Simulation summary

Q: What does LAK on r2SCAN geometries give for an O atom (bonded to 1 In, 1 Ga and 2 Zn; 3.83 Å from the defect) at interstitial H (charge -1; as H on metal; nearest metals Zn at 1.7 Å, Zn at 1.9 Å, In at 2.2 Å, Zn at 2.7 Å and Ga at 3.5 Å) in amorphous indium gallium zinc oxide with an atomic ratio of In:Ga:Zn = 1:1:2 (remark: such values missed their lab check; a learned potential made the glass; usually not the lowest form at this charge)?
A: The ¹⁷O quadrupolar coupling constant C_Q is 2.85 MHz.

Q: What does ωB97M-V/SMD//B3LYP-D4 give for the aqueous cleavage of the In-O bond of In(OH)2(H2O)-OGa(OH)2(H2O) (a cluster model of an oxide of In, Ga, Zn or Sn, such as IGZO or ITO) by HCl (3 further explicit waters, etchant at 1 mol/L, its parts already together, a path on which the metal first binds the new group) (remark: this method missed its lab check; includes the metal's uptake of water; the metal may hold too few waters; forms with a further bridge, which can be much lower, were left out)?
A: The ΔG(separated reactants → reactant complex) at 25 °C is -97.4 kJ mol⁻¹, the first transition-state free energy referenced to the reactants at infinite separation (indium–chlorine bond formation, 25 °C) is -58.8 kJ mol⁻¹, the ΔG of the intermediate vs. separated reactants (bond intact, new ligand other than H2O on the metal, 25 °C) is -113.6 kJ mol⁻¹, the free energy of the second transition state (In–O bond breaking) relative to the isolated reactants at 25 °C is -76.7 kJ mol⁻¹ and the ΔG of the product complex vs. separated reactants (25 °C) is -81.3 kJ mol⁻¹.

Task: estimate the transition-state theory on r2SCAN+rVV10 result for one H2 molecule in densified form of amorphous SiO2 (at one cell's bottleneck, in a ring of 10 Si and 10 O atoms, centred 2.13 Å from the nearest atom of the undisturbed glass, closest contact H to O 2.19 Å) (remark: not checked against measurements; the glass is a bond-switching model; uncertain by an order of magnitude or more; a real film may be far more permeable).
Answer: decadic logarithm of the gas permeability coefficient in mol·m⁻¹·s⁻¹·Pa⁻¹ for that cell at infinite dilution and 25 °C -22.5, decadic logarithm of the gas permeability coefficient in mol·m⁻¹·s⁻¹·Pa⁻¹ for that cell at infinite dilution and 200 °C -19.0, decadic logarithm of the gas permeability coefficient in mol·m⁻¹·s⁻¹·Pa⁻¹ for that cell at infinite dilution and 400 °C -17.2 and decadic logarithm of the gas permeability coefficient in mol·m⁻¹·s⁻¹·Pa⁻¹ for that cell at infinite dilution and 900 °C -15.2

Q: What does detailed balance with unit sticking on r2SCAN+rVV10//rev-vdW-DF2 give for CH2CHCCH adsorbed on the Mo/N-terminated (001) surface of β-Mo2N (remark: the same calculation in rev-vdW-DF2 missed its lab check on binding energies; the program warned about an electronic state)?
A: The log10(kd/s⁻¹) for desorption at 200 °C is -23.1, the log10(kd/s⁻¹) for desorption at 300 °C is -15.7 and the log10(kd/s⁻¹) for desorption at 400 °C is -10.6.

Q: What does PBE0-D3(BJ)/SMD//B3LYP-D4 give for the aqueous reaction in which water, with the aid of HF, breaks the Si-Cl bond on post-halogen-etch silicon (modeled as the cluster SiH(SiH3)2-Cl) (3 further explicit waters, etchant at 1 mol/L, associative path) (remark: this method missed its lab check)?
A: The ΔG(separated reactants → reactant complex) at 25 °C is 33.0 kJ mol⁻¹, the ΔG(INT) vs. separated reactants (adduct, 25 °C) is 32.8 kJ mol⁻¹, the Gibbs free energy of TS2 (Si–Cl bond cleavage with 3 H transfers) relative to the separated reactants at 25 °C is 31.0 kJ mol⁻¹ and the ΔG of the product complex vs. separated reactants (25 °C) is 15.2 kJ mol⁻¹.

Task: estimate the r2SCAN+rVV10 result for the reaction Si2H6(g) → Si2H5* + H* (dissociative adsorption) at the two atoms of one dimer (bare Si and bare Si) on clean Si0.5Ge0.5(001)-(2×1) with ain-plane = a_Si (ε = −2.0%) (2.36 nm² cell) (remark: not checked against measurements; one random arrangement of the alloy).
Answer: reactant adsorption energy (negative if bound) -0.60 eV and energy of the product relative to the separated reactants -2.55 eV

Task: estimate the TASK on r2SCAN+rVV10 geometries result for a short-circuited W(110)/Hf0.5Zr0.5O2(001)/W(110) capacitor with a polar Pca2_1 film (8 cation planes thick, ordered alloy, bcc W strained to fit the film, abrupt single-domain model, polarization counted from cubic fluorite, with 1 O added for each outermost cation at its top interface, at the bottom electrode) (remark: the same calculation in r2SCAN+rVV10 missed its lab check; includes any change in the interface's bonding).
Answer: electron barrier change ΔΦn upon polarization switching (away from the electrode minus toward it) -0.48 eV

Task: estimate the rev-vdW-DF2 result for dmap adsorbed on Ni/Si-terminated NiSi(010) (axes b < a < c) (dmap: 1-dimethylamino-2-propoxide).
Answer: minimum adsorbate–surface O–Si distance 1.69 Å, minimum adsorbate–surface N–Si distance 2.14 Å, intra-adsorbate C–C bond length 1.53 Å, C–O bond length in the adsorbate 1.43 Å and r_max(C–N), adsorbate-internal bonds 1.50 Å

Task: estimate the transition-state theory on r2SCAN+rVV10 result for the etch step (*Si)2(*SiF)SnF + HF(g) → (*Si)2SnF2 + *SiHF (HF breaking the Sn-Si dimer bond; Sn in place of the reacting Si atom) on (100) silicon with a 2×1 dimer reconstruction and every dimer atom singly F-terminated (1.18 nm² cell) (remark: this method missed its lab check on barriers).
Answer: base-10 logarithm of the reaction rate in s⁻¹ per unoccupied site, starting from the gaseous reactant at 1 Torr and 25 °C -9.4, base-10 logarithm of the reaction rate in s⁻¹ per unoccupied site, starting from the gaseous reactant at 1 Torr and 250 °C -4.2, base-10 logarithm of the reaction rate in s⁻¹ per unoccupied site, starting from the gaseous reactant at 1 Torr and 600 °C -1.3, log10(k/s⁻¹) for barrier crossing from the adsorbed state at 25 °C -5.3, log10(k/s⁻¹) for barrier crossing from the adsorbed state at 250 °C 2.3 and log10(k/s⁻¹) for barrier crossing from the adsorbed state at 600 °C 6.3

Q: What does dielectric-dependent range-separated hybrid r2SCAN give for a V atom occupying the Zr lattice site in an unsupported 1T-ZrSe2 monolayer (remark: a charge is only barely stable)?
A: The q at EF = E_VBM + Eg/2 is -1 e, the q_max (stable charge states) is 2 e and the lowest stable charge state is -2 e.

Q: What does r2SCAN+rVV10 give for the reaction C5H7O2* + NH3 → Hacac + NH2* at a full inhibitor layer of acetylacetone (enol) (bound by Hacac → C5H7O2* + ½ H2; 2.7 per nm²) on bare W(110) (1.48 nm² cell)?
A: The q_Bader of the reacting N atom at the transition state is -1.29 e and the q_Bader of the reacting H atom at the transition state is 0.54 e.

Q: What does r2SCAN + T-matrix and Boltzmann transport give for a vacancy on O's site in rutile SnO2 (P42/mnm) (charge +2, no free-carrier scattering, 1e20 defects/cm³, 300 K, relaxation-time approximation) (remark: this method missed its lab check on dopants that give free carriers; the defect's scattering is probably a little low; a lower structure may have been missed; this charge state may not be the stable one)?
A: The vibrational frequency below which modes carry 50% of the phonon heat flux is 2.6 THz and the MFP at the 50% point of the phonon thermal conductivity accumulation function is 64 nm.